DFT results

Rb2SbSeCl5 (space group I4mm), +2.25% [110]/[001] shear strain / HSE06 / calculated smallest direct gap: 1.182 eV / strain energy per atom: 0.319 meV per atom / τ: 0.138 GPa
Ag2BiSbO4 (space group C2) / HSE06 / calculated smallest direct gap: 2.058 eV / directionally averaged hole effective mass (harmonic mean): 2.386 mₑ
Cd3HgS4 (space group R3m) / PBEsol / calculated smallest direct gap: 0.434 eV
ordered Hf0.5Ti0.5NiSi (space group R3m), (0001) biaxial strain, ε = -1.5% / HSE06 / calculated smallest direct gap: 1.514 eV / directionally averaged hole effective mass (harmonic mean): 0.681 mₑ / strain energy per atom: 8.223 meV per atom / direction-averaged in-plane stress σip (positive for tension): -5.508 GPa